## Ba<sub>2</sub>P (Fm-3m)
DFT-HSE06 results
mean atomic volume: 38 Å3/atom

## BeCd<sub>4</sub>SeTe<sub>4</sub> (R3m)
PET-OMAD-S+D3(BJ) (machine-learned potential) results
mean atomic volume: 29 Å3/atom

## HfFeNiSi<sub>2</sub> (I-4m2)
optPBE-vdW results
mean atomic volume: 14 Å3/atom

## Cs4OBrI (I4mm, No. 107)
MACE-MPA-0 (machine-learned potential) results
mean atomic volume: 46 Å3/atom

## BaSrZn (F-43m)
DFT-PBEsol results
mean atomic volume: 40 Å3/atom

## Mo2WTiSi8 (P4/mmm, No. 123)
PET-OMat-S (machine-learned potential) results
mean atomic volume: 14 Å3/atom

## AgIn<sub>3</sub>Sb<sub>2</sub>Te<sub>2</sub> (P-4m2), +3% biaxial strain in the (001) plane
DFT-r2SCAN results
mean atomic volume: 35 Å3/atom

## InGaBP<sub>3</sub> (Imm2)
PET-MAD-S 1.6 (machine-learned potential) results
mean atomic volume: 19 Å3/atom